With r2SCAN meta-GGA, we obtain for ordered Zr0.25Ti0.75N (Cmmm) an elongation of the equilibrium shape of 1.03, a flatness of the equilibrium shape of 1, a mean surface energy of the equilibrium shape of 1.465 J/m², a formation energy of a 5 nm particle of -1.754 eV per atom and a sphericity of the equilibrium shape of 0.81. Calculations on Al8Sn (I4/mmm) with r2SCAN meta-GGA yield an elongation of the equilibrium shape of 1.07, a flatness of the equilibrium shape of 1, a share of the equilibrium shape on its main form of face of 37 %, a mean surface energy of the equilibrium shape of 0.77 J/m², a formation energy of a 5 nm particle of 0.213 eV per atom and a sphericity of the equilibrium shape of 0.96. With r2SCAN meta-GGA, we obtain for B2V3 (P4/mbm) an elongation of the equilibrium shape of 1, a flatness of the equilibrium shape of 1.064, a share of the equilibrium shape on its main form of face of 38 %, a mean surface energy of the equilibrium shape of 3.73 J/m², a formation energy of a 5 nm particle of -0.512 eV per atom and a sphericity of the equilibrium shape of 0.96. Calculations on F8In2Mn3 (C2/m) with r2SCAN+U+rVV10 yield an elongation of the equilibrium shape of 1.1, a flatness of the equilibrium shape of 3.84, a share of the equilibrium shape on its main form of face of 63 %, a mean surface energy of the equilibrium shape of 0.20 J/m² and a sphericity of the equilibrium shape of 0.69. With r2SCAN meta-GGA, we obtain for CeVO3 (Pnma) an elongation of the equilibrium shape of 1.03, a flatness of the equilibrium shape of 1.03, a mean surface energy of the equilibrium shape of 1.371 J/m², a formation energy of a 5 nm particle of -3.117 eV per atom and a sphericity of the equilibrium shape of 0.93. With r2SCAN+rVV10, we obtain for Ni2HfGa (Fm-3m) an elongation of the equilibrium shape of 1, a flatness of the equilibrium shape of 1, a mean surface energy of the equilibrium shape of 2.115 J/m², a formation energy of a 5 nm particle of -0.336 eV per atom and a sphericity of the equilibrium shape of 0.93. With r2SCAN meta-GGA, we obtain for Ca3GaGe3 (Imm2) an elongation of the equilibrium shape of 1.1, a flatness of the equilibrium shape of 1.159, a mean surface energy of the equilibrium shape of 0.63 J/m², a formation energy of a 5 nm particle of -0.537 eV per atom and a sphericity of the equilibrium shape of 0.88. With r2SCAN meta-GGA, we obtain for Ti4Cr2Ge5 (Ibam) an elongation of the equilibrium shape of 1.04, a flatness of the equilibrium shape of 1.13, a share of the equilibrium shape on its main form of face of 37.1 %, a mean surface energy of the equilibrium shape of 1.48 J/m² and a formation energy of a 5 nm particle of -0.314 eV per atom. Calculations on chalcopyrite In0.5Ga0.5Sb with r2SCAN+rVV10 yield an elongation of the equilibrium shape of 1, a flatness of the equilibrium shape of 1.019, a share of the equilibrium shape on its main form of face of 52 %, a mean surface energy of the equilibrium shape of 0.62 J/m², a formation energy of a 5 nm particle of -0.042 eV per atom and a sphericity of the equilibrium shape of 0.94. Calculations on monoclinic BiCrO3 with r2SCAN+rVV10 yield an elongation of the equilibrium shape of 1.04, a flatness of the equilibrium shape of 1.01, a share of the equilibrium shape on its main form of face of 43 %, a mean surface energy of the equilibrium shape of 1.32 J/m², a formation energy of a 5 nm particle of -1.782 eV per atom and a sphericity of the equilibrium shape of 0.91. Calculations on Hf5Ir3 (P63/mcm) with r2SCAN meta-GGA yield an elongation of the equilibrium shape of 1, a flatness of the equilibrium shape of 1.22, a mean surface energy of the equilibrium shape of 1.98 J/m², a formation energy of a 5 nm particle of -0.568 eV per atom and a sphericity of the equilibrium shape of 0.97. Calculations on VCl3·6H2O (P21/c) with r2SCAN+rVV10 (remark: with most of the surface rearranged) yield an elongation of the equilibrium shape of 1.01, a flatness of the equilibrium shape of 1.22, a share of the equilibrium shape on its main form of face of 36 %, a mean surface energy of the equilibrium shape of 0.28 J/m², a formation energy of a 5 nm particle of -1.204 eV per atom and a sphericity of the equilibrium shape of 0.913. Calculations on La3AlO (Pm-3m) with r2SCAN+rVV10 yield an elongation of the equilibrium shape of 1, a flatness of the equilibrium shape of 1, a share of the equilibrium shape on its main form of face of 44 %, a mean surface energy of the equilibrium shape of 1.153 J/m², a formation energy of a 5 nm particle of -1.257 eV per atom and a sphericity of the equilibrium shape of 0.95. Calculations on Ba3O7Ru2 (I4/mmm) with r2SCAN meta-GGA yield an elongation of the equilibrium shape of 1, a flatness of the equilibrium shape of 1.99, a share of the equilibrium shape on its main form of face of 51 %, a mean surface energy of the equilibrium shape of 0.71 J/m², a formation energy of a 5 nm particle of -2.099 eV per atom and a sphericity of the equilibrium shape of 0.81. With r2SCAN meta-GGA, we obtain for AlMnTa (Imma) an elongation of the equilibrium shape of 1, a flatness of the equilibrium shape of 1.01, a share of the equilibrium shape on its main form of face of 23 %, a mean surface energy of the equilibrium shape of 2.384 J/m², a formation energy of a 5 nm particle of -0.037 eV per atom and a sphericity of the equilibrium shape of 0.97. With r2SCAN meta-GGA, we obtain for ordered SrSe0.5S0.5 (R-3m) an elongation of the equilibrium shape of 1, a flatness of the equilibrium shape of 1, a share of the equilibrium shape on its main form of face of 100 %, a mean surface energy of the equilibrium shape of 0.43 J/m² and a sphericity of the equilibrium shape of 0.81. With r2SCAN meta-GGA, we obtain for GeS3Sc4 (I4/mmm) an elongation of the equilibrium shape of 1.07, a flatness of the equilibrium shape of 1, a mean surface energy of the equilibrium shape of 0.70 J/m², a formation energy of a 5 nm particle of -1.737 eV per atom and a sphericity of the equilibrium shape of 0.81. Calculations on Mo2O9Zn3 (P21/m) with r2SCAN meta-GGA yield an elongation of the equilibrium shape of 1.07, a flatness of the equilibrium shape of 1.179, a share of the equilibrium shape on its main form of face of 30 %, a mean surface energy of the equilibrium shape of 0.49 J/m², a formation energy of a 5 nm particle of -1.863 eV per atom and a sphericity of the equilibrium shape of 0.86. Calculations on N3Sr2Ta (C2/c) with r2SCAN+rVV10 yield an elongation of the equilibrium shape of 1.18, a flatness of the equilibrium shape of 1.201, a share of the equilibrium shape on its main form of face of 37 %, a mean surface energy of the equilibrium shape of 1.15 J/m², a formation energy of a 5 nm particle of -1.228 eV per atom and a sphericity of the equilibrium shape of 0.87. Calculations on Dy4LiS5 (I4/m) with r2SCAN+rVV10 yield an elongation of the equilibrium shape of 1, a flatness of the equilibrium shape of 1.01, a mean surface energy of the equilibrium shape of 0.86 J/m², a formation energy of a 5 nm particle of -2.116 eV per atom, a sphericity of the equilibrium shape of 0.82 and a share of the equilibrium shape on {001} of 33.4 %. Calculations on GeS5Sc5 (C2/m) with r2SCAN meta-GGA yield an elongation of the equilibrium shape of 1.02, a flatness of the equilibrium shape of 1.1, a share of the equilibrium shape on its main form of face of 36 %, a mean surface energy of the equilibrium shape of 0.672 J/m², a formation energy of a 5 nm particle of -1.855 eV per atom and a sphericity of the equilibrium shape of 0.82. With r2SCAN+rVV10, we obtain for Ga2Mn2S5 (P-3m1) an elongation of the equilibrium shape of 1, a flatness of the equilibrium shape of 4.17, a share of the equilibrium shape on its main form of face of 70 %, a mean surface energy of the equilibrium shape of 0.28 J/m², a formation energy of a 5 nm particle of -0.879 eV per atom and a sphericity of the equilibrium shape of 0.64. Calculations on NiSc7Br12 (R-3) with r2SCAN+rVV10 yield an elongation of the equilibrium shape of 1.8, a flatness of the equilibrium shape of 1, a share of the equilibrium shape on its main form of face of 65 %, a mean surface energy of the equilibrium shape of 0.33 J/m², a formation energy of a 5 nm particle of -1.626 eV per atom and a sphericity of the equilibrium shape of 0.87. With r2SCAN meta-GGA, we obtain for Ca2P3Pa (C2/m) an elongation of the equilibrium shape of 1, a flatness of the equilibrium shape of 1.01, a share of the equilibrium shape on its main form of face of 67 %, a mean surface energy of the equilibrium shape of 0.72 J/m², a formation energy of a 5 nm particle of -1.322 eV per atom and a sphericity of the equilibrium shape of 0.81.